First-principles data

amorphous oxide of In and Zn in the atomic ratio 1:2, O atom (neighbours In at 2.09 Å (which has 5 O), In at 2.13 Å (6 O), In at 2.27 Å (6 O), Zn at 2.30 Å (5 O)), melt-quench model no. 2, without defects, 1 eV smearing, energy calibration from the experimental ZnO peak position by LAK with a full core hole on r2SCAN geometries (remark: not checked against measurements; a learned potential made the glass) → peak cross-section of the O K-edge absorption (1st of 3 peaks) 1.12 Mb, peak cross-section of the O K-edge absorption (2nd of 3 peaks) 0.64 Mb, peak cross-section of the O K-edge absorption (3rd of 3 peaks) 0.59 Mb